Calculated properties

formula	space group	system	method	result
BaYCuS3	Cmcm	+3.38% shear strain between [001] and [010]	MACE-MPA-0 (machine-learned potential)	energy relative to the unstrained cell 0.315 meV/atom; shear stress 0.151 GPa
K4Cu4SeS3	Imm2	-2.4% biaxial strain in the (010) plane	N12	energy relative to the unstrained cell 13.46 meV/atom; mean in-plane stress, positive in tension -4.029 GPa